Computed values

gaseous VF; PBE0-D3(BJ); total dipole moment: 3.23 D; HOMO energy, E_HOMO: -5.35 eV; computed HOMO–LUMO gap: 3.37 eV; ZPE: 4.1 kJ mol⁻¹; S°(298 K): 243 J/(mol K); harmonic vibrational frequency of the most intense IR band: 680 cm^-1
gaseous Ru(tmm)(CO)3, 10 Pa in 100 Pa of N2, tmm: trimethylenemethane; unimolecular rate theory on CCSD(T)//PBE0-D3(BJ) (remark: the same calculation in ωB97M-V missed its lab check on main-group rates); common logarithm of the upper bound to the total one-step unimolecular thermal decomposition rate in s⁻¹ at 100 °C: -6.9; common logarithm of the upper bound to the total one-step unimolecular thermal decomposition rate in s⁻¹ at 200 °C: -1.5; common logarithm of the upper bound to the total one-step unimolecular thermal decomposition rate in s⁻¹ at 300 °C: 2.0; common logarithm of the upper bound to the total one-step unimolecular thermal decomposition rate in s⁻¹ at 400 °C: 4.3; temperature at which the upper bound on the total single-step unimolecular decomposition rate constant reaches 0.01 s⁻¹: 190 °C